Computed values

Formula & Space group & Case & Functional & Remark & Result \\
\hline
amorphous Ga2O3 & - & Ga atom (with a share of the trapped electrons; neighbours O at 1.89, 1.90 and 1.90 Å; nearest metal Ga at 2.44 Å; 3.6 Å from the defect) at interstitial H (charge -1; as a hydroxyl; nearest metals Ga at 2.4 Å, Ga at 2.5 Å, Ga at 2.6 Å, Ga at 2.6 Å and Ga at 2.9 Å) & r²SCAN ΔSCF & not checked against measurements; a learned potential made the glass; metals trap two of the electrons; includes a lasting rearrangement of the glass; without the cell's charged background, about 0.2 eV higher per unit of positive charge & core-level Ga 2p binding-energy shift (relative to its element's mean in the defect-free film) -0.06 eV \\
Al$_{0.25}$Ga$_{0.75}$N grown pseudomorphically on GaN(0001) & - & Ga atom (bonded to 3 N at 1.87 Å; 2.4 Å from the defect's centre; 1.7 Å into the Al0.25Ga0.75N from the interface at the Ga face (0001) of GaN) at an N vacancy (charge +3; 1.0 Å into the Al0.25Ga0.75N from the interface at the Ga face (0001) of GaN) in a stack & HSE06 ΔSCF & atoms' shifts narrowly missed their lab check; one small model of the interface; the alloy is an ordered stand-in & core-level Ga 2p binding-energy shift (relative to the same atom without the defect) 1.97 eV \\
a-GaZnO (Ga:Zn = 2:1) & - & Ga atom (with a share of the trapped electrons; neighbours O at 1.94, 1.97 and 2.06 Å; nearest metal Zn at 2.44 Å; 3.0 Å from the defect) at interstitial H (charge -1; as a hydroxyl; nearest metals Ga at 2.4 Å, Zn at 2.7 Å, Ga at 2.7 Å, Ga at 3.0 Å and Zn at 3.1 Å) & LAK ΔSCF on r²SCAN geometries & not checked against measurements; a learned potential made the glass; metals trap two of the electrons; without the cell's charged background, about 0.2 eV higher per unit of positive charge & core-level Ga 2p binding-energy shift (relative to its element's mean in the defect-free film) -0.46 eV \\
GaN(1$\bar{1}$00) with an overlayer of SiO$_2$ & - & Ga atom (bonded to 3 N at 1.97 to 2.07 Å and 1 Ga at 2.65 Å; 1.9 Å from the defect's centre; 4.5 Å into the GaN from the interface) (the higher in binding energy of 2 such) at an N vacancy (charge -1; 3.4 Å into the GaN from the interface) in a stack & PBEsol ΔSCF on HSE06 geometries & atoms' shifts narrowly missed their lab check; one small model of the interface & core-level Ga 2p binding-energy shift (relative to the same atom without the defect) -0.89 eV; initial-state part of the Ga 2p shift (relative to the same atom without the defect) -0.43 eV; final-state (screening) part of the Ga 2p shift (relative to the same atom without the defect) -0.46 eV \\
amorphous In-Ga-Zn-O (In:Ga:Zn = 2:1:3) & - & Ga atom (neighbours O at 1.85, 1.92, 1.96, 1.99 and 2.00 Å; nearest metal Zn at 2.85 Å), defect-free, quenched sample 6 & r²SCAN ΔSCF & not checked against measurements; a learned potential made the glass & core-level Ga 2p binding-energy shift (relative to its element's mean in the defect-free film) -0.30 eV \\
amorphous In-Ga-Zn-O (In:Ga:Zn = 2:1:2) & - & Ga atom (neighbours O at 1.82, 1.83 and 1.86 Å; H at 1.63 Å; nearest metal Zn at 2.96 Å; 1.63 Å from the defect) at an O vacancy holding two H (charge 0; as two H on metals; the missing O was bonded to 1 In, 1 Ga and 1 Zn; nearest metals Ga at 1.7 Å, Zn at 2.1 Å, In at 2.2 Å, Zn at 3.4 Å and Ga at 3.5 Å) & HSE06 ΔSCF on r²SCAN geometries & not checked against measurements; a learned potential made the glass & core-level Ga 2p binding-energy shift (relative to its element's mean in the defect-free film) 0.44 eV \\
ZB GaAs & - & Te$_{\mathrm{As}}$–C$_{\mathrm{As}}$ complex, charge 0, atom: Ga with 1 C at 2.02 Å, 2 As at 2.49 Å and 1 Te at 2.76 Å, 2.0 Å from the defect & r²SCAN ΔSCF & such values missed their lab check, which had only other elements; one k-point can split like atoms by about 0.3 eV & core-level Ga 2p binding-energy shift (relative to the perfect crystal) 0.14 eV; initial-state part of the Ga 2p shift (relative to the perfect crystal) 0.07 eV; final-state (screening) part of the Ga 2p shift (relative to the perfect crystal) 0.07 eV \\
amorphous In-Ga-Zn-O (In:Ga:Zn = 1:4:1) & - & Ga atom (neighbours O at 1.84, 1.85 and 1.85 Å; H at 1.54 Å; nearest metal Zn at 2.90 Å; 1.54 Å from the defect) at an O vacancy with one H 2.0 Å away (charge -1; as H on metal; the missing O was bonded to 1 In and 2 Ga; the metals nearest to the vacant site are Ga at 1.5 Å, In at 1.6 Å, Ga at 2.3 Å, Ga at 3.3 Å and Zn at 3.6 Å) & LAK ΔSCF on r²SCAN geometries & not checked against measurements; a learned potential made the glass; metals trap two of the electrons, and in HSE06 such forms are almost never as stable as charge +1; without the cell's charged background, about 0.2 eV higher per unit of positive charge & core-level Ga 2p binding-energy shift (relative to its element's mean in the defect-free film) -0.38 eV \\
a-InGaZnO$_4$ (cooling rate 270 K/ps) & - & Ga atom (neighbours O at 1.87, 1.87 and 1.87 Å; H at 1.53 Å; nearest metal Zn at 3.02 Å; 1.53 Å from the defect) at an O vacancy with one H 4.6 Å away (charge +1; as H on metal; the missing O was bonded to 1 In and 3 Zn; the metals nearest to the vacant site are Zn at 1.9 Å, Zn at 2.3 Å, In at 2.6 Å, Zn at 2.9 Å and Ga at 3.2 Å) & LAK ΔSCF on r²SCAN geometries & not checked against measurements; a learned potential made the glass; includes a lasting rearrangement of the glass; without the cell's charged background, about 0.2 eV higher per unit of positive charge & core-level Ga 2p binding-energy shift (relative to its element's mean in the defect-free film) -0.79 eV \\
a-GaZnO (Ga:Zn = 5:1) & - & Ga atom (neighbours O at 1.82, 1.84, 1.89 and 1.90 Å; nearest metal Ga at 3.06 Å; 2.35 Å from the defect) at interstitial H (charge +1; as a hydroxyl; nearest metals Ga at 2.4 Å, Ga at 2.5 Å, Ga at 2.7 Å, Ga at 3.1 Å and Ga at 3.4 Å) & LAK ΔSCF on r²SCAN geometries & not checked against measurements; a learned potential made the glass; includes a lasting rearrangement of the glass; without the cell's charged background, about 0.2 eV higher per unit of positive charge & core-level Ga 2p binding-energy shift (relative to its element's mean in the defect-free film) 0.56 eV \\
wurtzite GaN & P63mc & F on N's site next to S on N's site, charge +1, atom: Ga with 2 N at 1.96 Å, 1 S at 2.38 Å, 1 F at 2.41 Å and 1 Ga at 2.49 Å, 2.4 Å from the defect & r²SCAN ΔSCF & such values missed their lab check, which had only other elements & core-level Ga 2p binding-energy shift (relative to the perfect crystal) 0.17 eV; initial-state part of the Ga 2p shift (relative to the perfect crystal) 0.56 eV; final-state (screening) part of the Ga 2p shift (relative to the perfect crystal) -0.39 eV \\
amorphous In-Ga-Zn oxide (In:Ga:Zn = 1:1:2) & - & Ga atom (neighbours O at 1.91, 1.92, 1.96 and 1.98 Å; H at 1.66 Å; nearest metal Zn at 2.84 Å; 1.66 Å from the defect) at interstitial H (charge -1; as H on metal; nearest metals Ga at 1.7 Å, Zn at 1.8 Å, Zn at 2.3 Å, Ga at 2.4 Å and Ga at 3.5 Å) & r²SCAN ΔSCF & not checked against measurements; a learned potential made the glass; usually not the lowest form at this charge; without the cell's charged background, about 0.2 eV higher per unit of positive charge & core-level Ga 2p binding-energy shift (relative to its element's mean in the defect-free film) -0.20 eV \\
amorphous In-Ga-Zn-O (In:Ga:Zn = 2:3:1) & - & Ga atom (neighbours O at 1.81, 1.86, 1.86 and 1.90 Å; nearest metal Ga at 2.94 Å), defect-free, quenched sample 8 & HSE06 ΔSCF on r²SCAN geometries & not checked against measurements; a learned potential made the glass & core-level Ga 2p binding-energy shift (relative to its element's mean in the defect-free film) 0.35 eV \\
amorphous In-Ga-Zn-O (In:Ga:Zn = 1:2:1) & - & Ga atom (neighbours O at 1.90, 1.92, 2.06 and 2.12 Å; H at 1.60 Å; nearest metal Zn at 2.86 Å; 1.6 Å from the defect) at interstitial H (charge -1; as H on metal; nearest metals Ga at 1.6 Å, In at 2.1 Å, Zn at 2.9 Å, Zn at 3.4 Å and Zn at 3.4 Å) & LAK ΔSCF on r²SCAN geometries & not checked against measurements; a learned potential made the glass; usually not the lowest form at this charge; includes a lasting rearrangement of the glass; without the cell's charged background, about 0.2 eV higher per unit of positive charge & core-level Ga 2p binding-energy shift (relative to its element's mean in the defect-free film) 0.14 eV \\
amorphous In-Ga-Zn-O (In:Ga:Zn = 3:2:1) & - & Ga atom (with a share of the trapped electrons; neighbours O at 1.87, 1.93, 1.98 and 2.24 Å; nearest metal In at 2.58 Å; 1.64 Å from the defect) at an O vacancy (charge 0; the missing O was bonded to 1 In, 2 Ga and 1 Zn; nearest metals In at 1.6 Å, Ga at 1.6 Å, Ga at 2.7 Å, Zn at 3.1 Å and Ga at 3.2 Å) & LAK ΔSCF on r²SCAN geometries & not checked against measurements; a learned potential made the glass; the structure isn't a minimum in HSE06 & core-level Ga 2p binding-energy shift (relative to its element's mean in the defect-free film) -0.70 eV \\
a-GaZnO (Ga:Zn = 1:1) & - & Ga atom (neighbours O at 1.82, 1.82, 1.84 and 1.89 Å; nearest metal Ga at 3.03 Å), defect-free, quenched sample 5 & HSE06 ΔSCF on r²SCAN geometries & not checked against measurements; a learned potential made the glass & core-level Ga 2p binding-energy shift (relative to its element's mean in the defect-free film) 0.07 eV \\
4H-SiC & - & S$_{\mathrm{C}}$–Ga$_{\mathrm{Si}}$ complex, 4H polytype, charge +1, on the Si site with 4 C at 1.89 to 1.90 Å and the C site with 4 Si at 1.89 Å, atom: Ga with 3 C at 1.94 to 1.95 Å and 1 S at 2.27 Å, part of the defect & HSE06 ΔSCF on r²SCAN geometries & such values missed their lab check, which had only other elements & core-level Ga 2p binding-energy shift (relative to Ga on Si's site at charge -1) 1.41 eV \\
bixbyite In$_2$O$_3$ & Ia$\bar{3}$, #206 & W$_{\mathrm{In}}$–Ga$_{\mathrm{In}}$ complex, charge +3, on the In site with 6 O at 2.13 to 2.23 Å, atom: Ga with 5 O at 1.89 to 2.07 Å, part of the defect & HSE06 ΔSCF on r²SCAN geometries & such values missed their lab check, which had only other elements & core-level Ga 2p binding-energy shift (relative to Ga on In's site at charge 0) 1.15 eV \\
amorphous In-Ga-Zn oxide (In:Ga:Zn = 2:1:1) & - & Ga atom (with a share of the trapped electrons; neighbours O at 1.99, 2.05, 2.06 and 2.18 Å; nearest metal Ga at 2.64 Å; 1.58 Å from the defect) at an O vacancy with one H 2.1 Å away (charge -1; as H on metal; the missing O was bonded to 2 Ga and 1 Zn; the metals nearest to the vacant site are Ga at 1.6 Å, Zn at 1.9 Å, Ga at 1.9 Å, Ga at 2.7 Å and Zn at 3.4 Å) & LAK ΔSCF on r²SCAN geometries & not checked against measurements; a learned potential made the glass; it may ionize in a larger cell; metals trap two of the electrons, and in HSE06 such forms are almost never as stable as charge +1; without the cell's charged background, about 0.2 eV higher per unit of positive charge & core-level Ga 2p binding-energy shift (relative to its element's mean in the defect-free film) -0.22 eV \\
a-InGaO (In:Ga = 1:2) & - & Ga atom (neighbours O at 1.85, 1.94, 2.05 and 2.05 Å; H at 1.72 Å; nearest metal Ga at 2.96 Å; 1.72 Å from the defect) at an O vacancy holding one H (charge +1; as H on metal; the missing O was bonded to 1 In and 2 Ga; nearest metals Ga at 1.9 Å, In at 2.3 Å, Ga at 2.5 Å, Ga at 2.8 Å and Ga at 3.5 Å) & LAK ΔSCF on r²SCAN geometries & not checked against measurements; a learned potential made the glass; without the cell's charged background, about 0.2 eV higher per unit of positive charge & core-level Ga 2p binding-energy shift (relative to its element's mean in the defect-free film) 0.25 eV \\
amorphous In-Ga oxide (In:Ga = 2:1) & - & Ga atom (neighbours O at 1.85, 1.89 and 1.94 Å; H at 1.58 Å; nearest metal In at 3.22 Å; 1.58 Å from the defect) at an O vacancy holding one H (charge +1; as H on metal; the missing O was bonded to 1 In and 2 Ga; nearest metals Ga at 1.9 Å, Ga at 2.5 Å, In at 2.6 Å, In at 2.9 Å and Ga at 3.6 Å) & LAK ΔSCF on r²SCAN geometries & not checked against measurements; a learned potential made the glass; without the cell's charged background, about 0.2 eV higher per unit of positive charge & core-level Ga 2p binding-energy shift (relative to its element's mean in the defect-free film) 0.15 eV \\
GaN(0001) with an overlayer of Al$_2$O$_3$ & - & Ga atom (bonded to 4 N at 1.85 to 1.98 Å; 3.1 Å from the defect's centre; 4.2 Å into the GaN from the interface at the N face (000-1) of GaN) at a Ga vacancy (charge -2; spin moment 1 μB; 4.2 Å into the GaN from the interface at the N face (000-1) of GaN) in a stack & PBEsol ΔSCF on HSE06 geometries & atoms' shifts narrowly missed their lab check; one small model of the interface; the glass has partly ordered; the mean of any spin-split line & core-level Ga 2p binding-energy shift (relative to the same atom without the defect) -1.03 eV \\
a-GaZnO (Ga:Zn = 1:2) & - & Ga atom (with a share of the trapped electrons; neighbours O at 1.91 and 1.93 Å; nearest metal Zn at 2.57 Å; 2.3 Å from the defect) at an O vacancy holding one H (charge -1; as H on metal; the missing O was bonded to 1 Ga and 3 Zn; nearest metals Zn at 1.8 Å, Zn at 1.9 Å, Ga at 2.3 Å, Zn at 2.4 Å and Zn at 3.3 Å) & LAK ΔSCF on r²SCAN geometries & not checked against measurements; a learned potential made the glass; metals trap two of the electrons, and in HSE06 such forms are almost never as stable as charge +1; includes a lasting rearrangement of the glass; without the cell's charged background, about 0.2 eV higher per unit of positive charge & core-level Ga 2p binding-energy shift (relative to its element's mean in the defect-free film) 0.14 eV \\
a-InGaO (In:Ga = 1:5) & - & Ga atom (with a share of the trapped electrons; neighbours O at 1.92, 1.95 and 1.96 Å; H at 2.03 Å; nearest metal Ga at 2.38 Å; 1.36 Å from the defect) at an O vacancy holding one H (charge -1; as H on metal; the missing O was bonded to 3 Ga; nearest metals Ga at 1.4 Å, Ga at 1.9 Å, Ga at 2.0 Å, Ga at 3.2 Å and Ga at 3.5 Å) & r²SCAN ΔSCF & not checked against measurements; a learned potential made the glass; metals trap two of the electrons, and in HSE06 such forms are almost never as stable as charge +1; without the cell's charged background, about 0.2 eV higher per unit of positive charge & core-level Ga 2p binding-energy shift (relative to its element's mean in the defect-free film) -0.30 eV \\